DFT results

crystal  symmetry  case  method  density of states within about 0.4 eV of the Fermi energy [states/eV per atom]
orthorhombic Ta3Mo  Immm  V_{Ta}^× (site 1 of 2), 36-atom host supercell  r2SCAN meta-GGA  0.981